Simulation summary

[HSE06 on r²SCAN geometries] amorphous gallium-zinc oxide (2:1 Ga:Zn), Ga atom (bonded to 5 O; to 4 O without the defect; 2.87 Å from the defect) at interstitial H (charge -1; as H on metal; nearest metals Zn at 1.6 Å, Ga at 1.9 Å, Ga at 2.9 Å, Ga at 2.9 Å and Ga at 3.0 Å) (remark: such values missed their lab check; a learned potential made the glass; usually not the lowest form at this charge): nuclear quadrupole coupling constant C_Q of ⁷¹Ga = 11.8 MHz
[HSE06 on r²SCAN geometries] amorphous indium-zinc oxide (1:2 In:Zn), Zn atom (bonded to 4 O; 3.94 Å from the defect) at an O vacancy with one H 2.4 Å away (charge -1; as H on metal; the missing O was bonded to 2 In and 2 Zn; the metals nearest to the vacant site are In at 1.8 Å, Zn at 2.2 Å, In at 2.4 Å, Zn at 2.4 Å and Zn at 3.5 Å) (remark: such values missed their lab check; a learned potential made the glass; it may ionize in a larger cell; metals trap two of the electrons, and in HSE06 such forms are almost never as stable as charge +1): ⁶⁷Zn quadrupole coupling C_Q (eQV_zz/h) = -11.8 MHz
[r²SCAN+rVV10] otherwise adsorbate-free Ge(001)-(2×1), reaction CH3* + H* → CH4(g) (recombinative desorption) at the two atoms of one dimer (Ge-CH3 and Sn-H), periodic surface cell, 2.56 nm² (remark: this method missed its lab check on barriers; the surface rearranged as it relaxed): reaction barrier = 1.81 eV, energy barrier of the reverse surface reaction, from adsorbed products = 1.49 eV
[DFT-LDA] polar o-HfO₂ co-doped on the cation sublattice with Ca (3.12%) and Nb (6.25%), stress-free, single Hf₂₉Nb₂CaO₆₄ special quasirandom structure, lowest-barrier path found without constraints for polarization reversal in 32 formula units (remark: not checked against measurements): ferroelectric switching barrier = 55.4 meV per formula unit
[r²SCAN on HSE06 geometries] rock-salt magnesium oxide, Hg-on-Mg substitution, charge -1, spin 1/2, about Oh symmetry, nucleus: O with 6 Mg at 2.10 to 2.11 Å, 3.64 Å from the atom with the most spin, mean of 8 alike (remark: in a test radical the isotropic part was over 25% off the all-electron value): a_iso(¹⁷O) = -6.21 MHz, anisotropic ¹⁷O hyperfine coupling constant b (A∥ = a + 2b) = -0.27 MHz
[ωB97M-V//ωB97X-D3(BJ)] gaseous SbCl2(NiPr2), name: dichloro(diisopropylamido)antimony (remark: the ion is at best metastable): energy change of the cation on relaxation from the neutral geometry = -0.51 eV
[rev-vdW-DF2 with spin-orbit coupling] bilayer of H-MoSeTe (Te-Mo-Se from the bottom) on H-MoSeTe (Se-Mo-Te from the bottom) in AbA BcB stacking, stacking order: bottom → top, anions: uppercase (remark: not checked against measurements): Ev(K) vs. top-surface vacuum level = -5.603 eV, layer-projected weight of the valence band maximum (VBM) on layer 1 from the bottom = 2 %, layer-projected weight of the valence band maximum (VBM) on layer 2 from the bottom = 98 %, CBM energy at 0.61 of the distance from Γ to K, referenced to the top-surface vacuum level = -4.559 eV, CBM weight on layer 1 from the bottom = 58 %, CBM weight on layer 2 from the bottom = 42 %
[RPBE] interfacial Mg at coincident Ru(0001)/TaN(0001) (WC type, N-terminated), solute coverage 1 atom per 1.01 nm², 16:13 coincidence cell, 13.9° rotation, TaN strained 2.2% and 2.2% (remark: the same calculation in r2SCAN missed its lab check; an idealized interface, with no sites tried inside the TaN; the fracture surfaces are metastable): change in Griffith work of interfacial separation per solute atom (Rice-Wang, negative if embrittling), solute on the ruthenium fracture surface = 0.55 eV
[r²SCAN on HSE06 geometries] hexagonal gallium nitride, In-on-Ga substitution next to a vacancy on the N sublattice, charge 0, spin 1/2, about Cs symmetry, nucleus: N with 4 Ga at 1.93 to 1.96 Å, 3.85 Å from the atom with the most spin, mean of 2 alike (remark: in a test radical the isotropic part was over 25% off the all-electron value): isotropic hyperfine parameter A_iso of ¹⁴N = 13.6 MHz, axial part b of the ¹⁴N hyperfine interaction (A∥ = a_iso + 2b) = 1.00 MHz
[rev-vdW-DF2] HCOOH adsorbed on the Ru(0001) surface with 1.3 preadsorbed Cp ligands per nm², cell cross-section 1.59 nm^2 (remark: this method missed its lab check on clean surfaces; the clean surface's cell may differ in width): ΔΔE_ads vs. clean surface (positive = weaker binding) = 0.01 eV
[r²SCAN on r²SCAN+rVV10 geometries] bare monoclinic ZrO2(-111), surface Zr atom (bonded to 5 O, and to O of the adsorbate; 1.1 Å below the adsorbate-free surface's top heavy atom) beside intact adsorbed EtCOOH, coverage 0.75 per nm² (remark: at best metastable, as a reacted form is lower; a bond of the surface opens): ground-state QTAIM charge of Zr = 2.64 e, Bader charge of Zr with the core hole (hole charge included) = 2.68 e
[LAK ΔSCF on r²SCAN geometries] amorphous Ga-Zn oxide (Ga:Zn = 1:2), O atom (of a hydroxyl; neighbours Zn at 2.04 Å (which has 4 O), Zn at 2.05 Å (4 O), Zn at 2.12 Å (4 O); H at 0.979 Å; 0.98 Å from the defect) at interstitial H (charge +1; as a hydroxyl; nearest metals Zn at 2.3 Å, Zn at 2.4 Å, Ga at 2.5 Å, Zn at 2.5 Å and Zn at 2.5 Å) (remark: a learned potential made the glass; without the cell's charged background, about 0.2 eV higher per unit of positive charge): core-electron binding energy shift ΔCEBE of O 1s from the O mean in the defect-free film = 1.75 eV
[GGA-PBEsol] CaO in the rock-salt structure with Mg occupying 2 of the 16 Ca sites in the cell, one quasi-random cell, stress-free, space group Fmmm, pseudocubic axes a ≤ b ≤ c (remark: the same calculation in PBEsol on the r2SCAN+rVV10 structure missed its lab check): ion-clamped dielectric constant in the a direction = 3.82, relative permittivity at optical frequencies for E ∥ b = 3.82, ε∞ along c = 3.82
[PBEsol on r²SCAN+rVV10 geometries] orthorhombic (Pca2_1) Hf₀.₅Zr₀.₅O₂(001) ferroelectric capacitor with Mo(110) electrodes at zero bias, 8 cation planes thick, ordered alloy, bcc Mo strained to fit the film, abrupt single-domain model, polarization counted from cubic fluorite, with Ti in place of all the outermost cations at its top interface, polarized toward the top interface (remark: the same calculation in HSE06 missed its lab check): Φn (P pointing toward the interface) = 1.89 eV
[HSE06-D3(BJ)//r²SCAN+rVV10] dimerized Si(100)-(2×1) with one terminal Si-H bond per dimer atom, etch step F2(g) → F (on the site's neighbour Si) + F (on the site's neighbour Si), with the surface's Si-Si and As-Si parted (the first reaction of F2 near the Si-Si back bond of (*Si)2(*SiH)SiH; doped with As; As in place of a subsurface Si, two bonds from the site), supercell cross-section 1.18 nm² (remark: a state is metallic, and so sensitive to the k-mesh; its electronic state is in doubt; its k-points omit Γ, so the gap may be too wide): calculated thin-slab bandgap (before the etch step, surface states included) = 0.00 eV
[CCSD(T)//ωB97X-D3(BJ)] gaseous Zr(OEt)2, name: diethoxozirconium (remark: not checked against measurements; a ground state's spin is unsure): ionization energy without geometry relaxation = 5.91 eV, IE_ad = 5.71 eV, EA_v = 0.33 eV, EA (adiabatic) = 0.68 eV
[transition-state theory with Eckart tunneling on ωB97M-V//ωB97X-D3(BJ)] vapor-phase conversion of Ti(CH₃)Cl₃ to Ti(N(CH₃)₂)(CH₃)Cl₂ by protonolysis with HN(CH₃)₂ (byproduct HCl) (remark: this method missed its lab check on rates): log10 of the fraction of collisions leading to reaction at 100 °C (high-pressure limit) = -12.3, log10 of the fraction of collisions leading to reaction at 200 °C (high-pressure limit) = -10.7, log10 of the fraction of collisions leading to reaction at 300 °C (high-pressure limit) = -9.7, log10 of the fraction of collisions leading to reaction at 400 °C (high-pressure limit) = -9.0
[r²SCAN-D4/SMD//B3LYP-D4] Si–Ge bond cleavage in Si(SiH₃)₂(OH)-GeH₃ (a cluster model of SiGe) by F⁻ in aqueous solution, plus 3 explicit H2O, etchant conc. 1 M, proceeding associatively (remark: this method missed its lab check; the change with temperature is unreliable; a lower path may exist; ωB97M-V's barriers for Ge and SiGe are far above those from measured etch rates): log10 of the Eyring rate constant per bond (s⁻¹) at 80 °C and 1 M etchant = 4.3
[transition-state theory on HSE06-D3(BJ)//r²SCAN+rVV10] CuCl(110), ligand transfer Cl* + Ga(CH3)3 → CH3* + GaCl(CH3)2, which hands CH3 to a top Cu atom (originally bonded to 3 Cl), 1.60 nm² cell (remark: r2SCAN+rVV10 missed its lab check on barriers; a higher saddle may lie on the way; a lower path may exist; other bonds change too; the products lie above the transition state; the whole slab distorted, so it may not be the real surface): log10 of the rate constant (s⁻¹) from the adsorbed state at 150 °C = -3.8, log10 of the rate constant (s⁻¹) from the adsorbed state at 250 °C = -0.8, log10 of the rate constant (s⁻¹) from the adsorbed state at 350 °C = 1.2
[r²SCAN] zinc-blende cadmium telluride in F4̄3m, no. 216, Ru-on-Cd substitution, overall spin moment 3 μB when the defect charge is +1, 4 μB when it is 0, metastable arrangement when it is +1 (remark: a lower electronic state was found; from an extrapolated curve; such values missed their lab check): energy released on relaxing charge state +1 from the equilibrium geometry of charge state 0 to its own = 0.17 eV, S (q = +1, from the q = 0 geometry) = 23
[ωB97M-V//r²SCAN+rVV10] hydrogen-terminated (100) surface of Si₀.₅Ge₀.₅ (2×1 reconstruction, one H per dimer atom), reaction Si-H* + SiH2(NEt2)2 → Si-SiH2(NEt2)* + HNEt2 (ligand exchange on a hydrogen-ended surface), periodic surface cell, 1.22 nm² (remark: not checked against measurements; one random arrangement of the alloy): adsorption energy of the reactant before it reacts (negative values mean binding) = -0.80 eV, reaction energy from separated reactants to separated products = 0.09 eV
[TASK on r²SCAN geometries] ZnTe (F-43m) at a substitutional I doping level of 2.8×10²⁰ cm⁻³ (Te-site dopant fraction x = 1.56%), neutral dopant repeated periodically, cell clamped at the dopant-free r2SCAN+rVV10 lattice, SO coupling ignored (remark: not checked against measurements): number of free electrons per dopant atom = 1
[B3LYP-D4/C-PCM] first intermediate in the aqueous cleavage of the Si-N bond of Si(NH2)3-N(SiH3)2 (a cluster model of silicon nitride) by H2O2 (keeping its O-O bond), 3 further explicit waters, etchant at 1 mol/L, associative path; at this point: adduct: length of the Si–N bond to the leaving group = 1.775 Å, Si–O distance to the incoming group = 1.794 Å, angle between the newly bound group and the leaving group at the reaction center = 89 degrees
[r²SCAN + T-matrix and Boltzmann transport] 4H-SiC in P63mc, Ta on C's site, 4H polytype, quasi-cubic (k) C site, charge +2, 1 unpaired electron, Ta relaxed off the site, no free-carrier scattering, 1e20 defects/cm³ (remark: this method missed its lab check on dopants that give free carriers; leaves out scattering by the defect's spin or reorientation): ⟨τph-def⁻¹⟩ at 2 THz (mass difference only) = 4.1 ns⁻¹, ⟨τph-def⁻¹⟩ at 3 THz (mass difference only) = 49 ns⁻¹, ⟨τph-def⁻¹⟩ at 4 THz (mass difference only) = 670 ns⁻¹, ⟨τph-def⁻¹⟩ at 6 THz (mass difference only) = 150 ns⁻¹, ⟨τph-def⁻¹⟩ at 8 THz (mass difference only) = 64 ns⁻¹, ⟨τph-def⁻¹⟩ at 12 THz (mass difference only) = 80 ns⁻¹